* clean monoclinic ZrO2(-111) surface, surface Zr atom (bonded to 5 O, and to C of the adsorbate; 1.0 Å below the adsorbate-free surface's top heavy atom) beside reacted CF2 (split into CF (on O and Zr) and F (on Zr)), coverage = 0.75/nm2: r2SCAN+rVV10 (remark: other products may be lower) shortest bond length Zr-O 2.01 Å, longest bond length Zr-O 2.28 Å, bond length Zr-C (to the adsorbate) 2.33 Å